| formula | symmetry | system | theory | remark | result |
|---|---|---|---|---|---|
| the reaction Ru(cymene)* + O* → Ru(cyclo[C(CH(CH3)2)CHCHC(CH2)CHCH])* + OH* on Ru(0001) | - | cymene: p-cymene | optB88-vdW//rev-vdW-DF2 | the same calculation in rev-vdW-DF2 missed its lab check; no saddle, and the path may rise further | forward barrier on the proposed reaction coordinate, measured from the reactants adsorbed apart from each other 1.49 eV |
| gas-phase dissociative ionization e⁻ + GeMeBr2 → GeBr2⁺ + CH3 + 2 e⁻ | - | - | r2SCAN-D4//ωB97X-D3(BJ) | not checked against measurements | thermodynamic energy threshold E_thr at 0 K 10.78 eV |
| beta-Si3N4 | P63/m | interstitial Pt, charge -1, spin 1/2, about C3h symmetry, nucleus: Si with 4 N at 1.72 to 1.74 Å, 3.97 Å from the atom with the most spin, mean of 6 alike | HSE06 hybrid DFT | this charge is never the stable one; the isotropic part lacks core polarization | isotropic HFCC of ²⁹Si 0.33 MHz; anisotropic ²⁹Si hyperfine constant b (A∥ = a + 2b) -0.34 MHz |
| cubic BN | - | carbon-on-boron substitution, q = +1, n_def = 1 × 10²⁰ cm⁻³, no scattering by free carriers | PBEsol (partly with r2SCAN force constants) + T-matrix and Boltzmann transport | the same calculation in r2SCAN missed its lab check on dopants that give free carriers; the defect's scattering is probably a little low | average inverse relaxation time for phonon-defect scattering at 3 THz 0.0033 ns⁻¹; average inverse relaxation time for phonon-defect scattering at 4 THz 0.012 ns⁻¹; average inverse relaxation time for phonon-defect scattering at 6 THz 0.074 ns⁻¹; average inverse relaxation time for phonon-defect scattering at 8 THz 0.26 ns⁻¹; average inverse relaxation time for phonon-defect scattering at 12 THz 1.7 ns⁻¹; average inverse relaxation time for phonon-defect scattering at 16 THz 7.0 ns⁻¹ |
| isolated system of two neutral osmium atoms | - | lowest state found, E(AB) − E(A) − E(B) | scalar-relativistic LDA | not checked against measurements | pair potential V(r) at r = 0.45 Å 7575.1 eV; pair potential V(r) at r = 0.5 Å 5316.2 eV; pair potential V(r) at r = 0.6 Å 2683.6 eV; pair potential V(r) at r = 0.7 Å 1463.2 eV; pair potential V(r) at r = 0.8 Å 831.8 eV; pair potential V(r) at r = 0.9 Å 484.5 eV |
| bare Cu(111) surface | - | reaction MoCl5 → MoCl5* (between the inhibitors) at a full inhibitor layer of butanethiol (bound by BuSH → C4H9S* + ½ H2; 6.1 per nm²), less one molecule per cell,, 1.48 nm² slab cell, gas phase at 10 Pa | transition-state theory on optB88-vdW//r2SCAN+rVV10 | not checked against measurements; each molecule is taken to wait as the bound ion; from a constrained structure, not a true saddle; the adsorbed precursor is ionized, so this holds only at about one per cell; the top may be a constrained point on the way into the layer; with estimated vibrations | log10 of the rate constant from the adsorbed state in s⁻¹ at 400 °C 7.9 |
| oxygen-deficient monoclinic ZrO2 (P21/c) with Al at a cation fraction of 6.25%, compensating vacancies at 1.56% of the oxygen positions and plane-by-plane dopant filling of contiguous cation planes normal to the polar cell's b axis | - | fully relaxed Zr30Al2O63 supercell | r2SCAN meta-GGA | not checked against measurements | computed energy band gap (counting any defect levels) 4.2 eV |
| amorphous multicomponent oxide with In, Ga and Zn cations in a mole ratio of 1:1:2 | - | O atom (of a hydroxyl; neighbours Ga at 1.94 Å (which has 4 O), Zn at 2.05 Å (4 O), Zn at 2.21 Å (5 O); H at 0.998 Å; 1.0 Å from the defect) at interstitial H (charge +1; as a hydroxyl; nearest metals Ga at 2.4 Å, Zn at 2.5 Å, Zn at 2.6 Å, Zn at 2.8 Å and Ga at 2.9 Å) | r2SCAN meta-GGA | such values missed their lab check; a learned potential made the glass | ¹⁷O C_Q -4.44 MHz; ηQ 0.53 |
| slab model of the tetragonal Hf0.5Zr0.5O2 (110) surface (P42/nmc, free-standing, 6 cation layers) | - | indexed on a 3.6 × 3.6 × 5.2 Å cell, Hf and Zr in alternate planes, in-plane lattice relaxed, with areas as cut, bare | LDA on r2SCAN+rVV10 geometries | not checked against measurements | specific surface energy (mean of both faces) 2.0 J/m²; E_rel (reference: bulk monoclinic P21/c) 630.2 meV per cation; relative energy of the parent bulk polymorph, referenced to bulk monoclinic P21/c 84.7 meV per cation; magnitude of the vacuum potential step across the slab 0.01 eV |
| c-BAs | - | tantalum interstitial defect | r2SCAN with HSE06 band edges | a lower state may be missing; such peaks were too low in GaN | PL band maximum ħω_max for radiative capture of a VBM hole in charge state 0 0.93 eV |
| O vacancy near the (0001)-oriented 4H-SiC/Al2O3 interface | - | Al2O3/4H-SiC interface #1 (Si-face, (0001)), 5.4 Å on the amorphous Al2O3 side, bonded to 3 Al | HSE06 hybrid DFT | one site in one model | total spin moment in charge state +2 0.00 Bohr magnetons; nearest Al–Al spacing across the vacancy for q = +2 3.29 Å |
| (110) slab in vacuum with 10 cation layers cleaved from bulk rock-salt MgO (space group Fm-3m) | - | 1 adsorbed NH3 per face in a 2×2 cell (50 Å²) | one-shot HSE06 on r2SCAN+rVV10 orbitals and geometries | not checked against measurements; sensitive to the arrangement of H | change in ionization potential relative to the bare film (from the bulk VBM, averaged over both surfaces) -0.05 eV |
| an O dangling bond (backed by one Al) near the interface of amorphous Al2O3 on monolayer MoS2 | - | 0.3 Å into the amorphous Al2O3 from interface 2 | HSE06+D3(BJ) | one site in one model; a metastable level; includes a wider rearrangement of the stack; the carrier is trapped on other atoms nearby; this method missed its lab check | energy separation from the monolayer MoS2 VBM up to the (+1/0) transition level 1.78 eV |
| vacancy of S beside a vacancy of S across the layer in free-standing monolayer GeS (puckered) | - | - | dielectric-dependent range-separated hybrid r2SCAN | the defect holds the carrier little better than the perfect sheet does; an unsure charge correction; such values missed their lab check | (+2/+1) CTL above the VBM -0.01 eV; (+2/+1) CTL below the CBM 3.47 eV; charge-state transition energy E(+2/+1) on the absolute vacuum scale -6.15 eV |
| amorphous HfO2 with 6.7 OH per nm² | - | FC6H4NH2 adsorbed, 1.19 nm² cell | transition-state theory on rev-vdW-DF2//r2SCAN+rVV10 | not checked against measurements; one patch of a glass that a learned potential made | activation energy for molecular desorption from the Arrhenius equation at 250 °C 1.07 eV; 150 °C rate constant for desorption as the intact molecule, as log10(k/s⁻¹) 5.7; 250 °C rate constant for desorption as the intact molecule, as log10(k/s⁻¹) 8.1; 350 °C rate constant for desorption as the intact molecule, as log10(k/s⁻¹) 9.8; 450 °C rate constant for desorption as the intact molecule, as log10(k/s⁻¹) 10.9 |
| gas-phase dissociation In(NMe2)3 → In(NMe2)2 + NMe2 | - | - | PBE0-D3(BJ)//ωB97X-D3(BJ) | not checked against measurements | energy required to break the bond at T = 0 K 2.13 eV |